{"compound": "MgFeTi(PO4)3", "space_group": "R3c", "method": "r2SCAN+U shifted to the HSE06 gap", "long-wavelength index of refraction": 1.78, "optical dielectric constant": 3.17, "refractive index at 589 nm": 1.82, "Δn (long-wavelength limit)": 0.003, "birefringence at a wavelength of 589 nm": 0.009, "Abbe number V_d": 25}
{"compound": "Cs3IrH6", "space_group": "Fm-3m, No. 225", "method": "r2SCAN shifted to the HSE06 gap+SOC", "long-wavelength index of refraction": 1.88, "optical dielectric constant": 3.54, "refractive index at 589 nm": 1.93, "Abbe number V_d": 25, "direct absorption onset at α = 1 μm⁻¹ [eV]": 4.21, "theoretical absorption onset energy minus bandgap [eV]": 0.40}
{"compound": "Cs3Fe2Cl9", "space_group": "P63/mmc", "method": "r2SCAN+U+rVV10 shifted to the HSE06 gap", "long-wavelength index of refraction": 1.84, "optical dielectric constant": 3.37, "refractive index at 589 nm": 1.91, "Δn (long-wavelength limit)": 0.004, "birefringence at a wavelength of 589 nm": 0.007, "Abbe number V_d": 13}
{"compound": "Rb2PuI4Cl2", "space_group": "P-1, No. 2", "method": "r2SCAN+rVV10 shifted to the HSE06 gap", "long-wavelength index of refraction": 2.03, "optical dielectric constant": 4.14, "refractive index at 589 nm": 2.16, "Δn (long-wavelength limit)": 0.206, "birefringence at a wavelength of 589 nm": 0.483, "direct absorption onset at α = 1 μm⁻¹ [eV]": 1.74}